DFT (LDA) predicts that tetragonal CuRuAl₂ [#123] (remark: doubtful: it includes the strain energy of another functional's geometry) has a ΔE_f of -0.46 eV/atom.